Compound; System; Method; Remark; Segregation energy from a substitutional site in bulk Cu (negative if bound) [eV]
solute Cl at the Σ9 (111)/(-1-15) asymmetric grain boundary ([1-10] tilt axis) in fcc copper; solute swapped for a Cu atom 1.6 Å from the plane of the boundary, one per 1.00 nm² of boundary area; r2SCAN; this method missed its lab check; -0.75